DFT results

With r2SCAN meta-GGA, we obtain for Li3Y3ZrSe8 [R-3m, #166] a Vzz at the Li nucleus of 0.012 ×10²¹ V/m², a lithium electric field gradient (EFG) asymmetry parameter of 0.16, an absolute value of eQV_zz/h at the lithium nucleus of 0.012 MHz, a highest NQR transition frequency for Li of 0.006 MHz, a Vzz at the Y nucleus of 1.11 ×10²¹ V/m² and an yttrium electric field gradient (EFG) asymmetry parameter of 0.25.
With r2SCAN meta-GGA, we obtain for Mn5SiP2 [Immm, #71] a Vzz at the Si nucleus of -0.73 ×10²¹ V/m², a silicon electric field gradient (EFG) asymmetry parameter of 0.15, a Vzz at the P nucleus of -2.22 ×10²¹ V/m² and a phosphorus electric field gradient (EFG) asymmetry parameter of 0.61.
Calculations on melilite-type Gd2Be2GeO7 with r2SCAN meta-GGA yield a Vzz at the Gd nucleus of -23.4 ×10²¹ V/m², a gadolinium electric field gradient (EFG) asymmetry parameter of 0.01, an absolute value of eQV_zz/h at the gadolinium nucleus of 718 MHz, a highest NQR transition frequency for Gd of 359 MHz, a Vzz at the Be nucleus of -0.45 ×10²¹ V/m² and a beryllium electric field gradient (EFG) asymmetry parameter of 0.65.
With r2SCAN meta-GGA, we obtain for Ca2BiTaO6 [Cmc21, #36] a Vzz at the Ca nucleus of -3.52 ×10²¹ V/m², a calcium electric field gradient (EFG) asymmetry parameter of 0.75, an absolute value of eQV_zz/h at the calcium nucleus of 3.47 MHz, a highest NQR transition frequency for Ca of 0.699 MHz, a Vzz at the Bi nucleus of -25.5 ×10²¹ V/m² and a bismuth electric field gradient (EFG) asymmetry parameter of 0.39.
With r2SCAN meta-GGA, we obtain for La2ZnPdO6 [P21/c, #14] a Vzz at the La nucleus of -11.4 ×10²¹ V/m², a lanthanum electric field gradient (EFG) asymmetry parameter of 0.35, an absolute value of eQV_zz/h at the lanthanum nucleus of 56.7 MHz, a highest NQR transition frequency for La of 12.0 MHz, a Vzz at the Zn nucleus of -0.41 ×10²¹ V/m² and a zinc electric field gradient (EFG) asymmetry parameter of 0.22.
With r2SCAN meta-GGA, we obtain for BaCa2Ag2 [Cmc21, #36] a Vzz at the Ba nucleus of -4.40 ×10²¹ V/m², a barium electric field gradient (EFG) asymmetry parameter of 0.29, an absolute value of eQV_zz/h at the barium nucleus of 25.1 MHz and a highest NQR transition frequency for Ba of 12.7 MHz.
Calculations on MgMnF6 [R-3, #148] with r2SCAN+U yield a Vzz at the Mg nucleus of -0.137 ×10²¹ V/m², a magnesium electric field gradient (EFG) asymmetry parameter of 0.00, an absolute value of eQV_zz/h at the magnesium nucleus of 0.658 MHz, a highest NQR transition frequency for Mg of 0.197 MHz, a Vzz at the Mn nucleus of -0.173 ×10²¹ V/m² and a manganese electric field gradient (EFG) asymmetry parameter of 0.00.
With r2SCAN meta-GGA, we obtain for PbVOF5 [Pbcm] a Vzz at the Pb nucleus of -20.2 ×10²¹ V/m², a lead electric field gradient (EFG) asymmetry parameter of 0.06, a Vzz at the V nucleus of -6.34 ×10²¹ V/m², a vanadium electric field gradient (EFG) asymmetry parameter of 0.03, an absolute value of eQV_zz/h at the vanadium nucleus of 7.97 MHz and a highest NQR transition frequency for V of 1.71 MHz.
With r2SCAN meta-GGA, we obtain for Zn2Si2As3P [C2, #5] a Vzz at the Zn nucleus of 1.54 ×10²¹ V/m², a zinc electric field gradient (EFG) asymmetry parameter of 0.73, an absolute value of eQV_zz/h at the zinc nucleus of 4.54 MHz, a highest NQR transition frequency for Zn of 1.26 MHz, a Vzz at the Si nucleus of -0.191 ×10²¹ V/m² and a silicon electric field gradient (EFG) asymmetry parameter of 0.99.
With r2SCAN meta-GGA, we obtain for NbRu2Cu [P4/mmm, #123] a Vzz at the Nb nucleus of -0.87 ×10²¹ V/m², a niobium electric field gradient (EFG) asymmetry parameter of 0.00, an absolute value of eQV_zz/h at the niobium nucleus of 6.72 MHz, a highest NQR transition frequency for Nb of 1.12 MHz, a Vzz at the Ru nucleus of -4.72 ×10²¹ V/m² and a ruthenium electric field gradient (EFG) asymmetry parameter of 0.84.
With r2SCAN+rVV10, we obtain for Ba3GaO [Pm-3m] a Vzz at the Ba nucleus of -15.9 ×10²¹ V/m², a barium electric field gradient (EFG) asymmetry parameter of 0.00, an absolute value of eQV_zz/h at the barium nucleus of 90.9 MHz, a highest NQR transition frequency for Ba of 45.5 MHz, a Vzz at the Ga nucleus of 0.00 ×10²¹ V/m² and a Vzz at the O nucleus of 0.00 ×10²¹ V/m².
Calculations on Mg8Rh [I4/mmm, #139] with r2SCAN meta-GGA yield a Vzz at the Rh nucleus of -0.81 ×10²¹ V/m² and a rhodium electric field gradient (EFG) asymmetry parameter of 0.00.
Calculations on KMg3AlSi3O10(OH)2 [P1, #1] with r2SCAN meta-GGA yield a Vzz at the K nucleus of 1.08 ×10²¹ V/m², a potassium electric field gradient (EFG) asymmetry parameter of 0.08, an absolute value of eQV_zz/h at the potassium nucleus of 1.58 MHz, a highest NQR transition frequency for K of 0.791 MHz, a Vzz at the Al nucleus of -0.61 ×10²¹ V/m² and an aluminum electric field gradient (EFG) asymmetry parameter of 0.04.
With r2SCAN meta-GGA, we obtain for Ag3O [P-31m, #162] a Vzz at the Ag nucleus of 9.98 ×10²¹ V/m², a silver electric field gradient (EFG) asymmetry parameter of 0.59, a Vzz at the O nucleus of 2.96 ×10²¹ V/m², an oxygen electric field gradient (EFG) asymmetry parameter of 0.00, an absolute value of eQV_zz/h at the oxygen nucleus of 1.83 MHz and a highest NQR transition frequency for O of 0.550 MHz.
Calculations on Cs3KMo2S8 [P-3m1, #164] with r2SCAN+rVV10 yield a Vzz at the K nucleus of -1.38 ×10²¹ V/m², a potassium electric field gradient (EFG) asymmetry parameter of 0.00, an absolute value of eQV_zz/h at the potassium nucleus of 2.01 MHz, a highest NQR transition frequency for K of 1.01 MHz, a Vzz at the Mo nucleus of -2.05 ×10²¹ V/m² and a molybdenum electric field gradient (EFG) asymmetry parameter of 0.00.
With r2SCAN meta-GGA, we obtain for Mg3Rh2Ga9 [Immm, #71] a Vzz at the Rh nucleus of -0.80 ×10²¹ V/m² and a rhodium electric field gradient (EFG) asymmetry parameter of 0.23.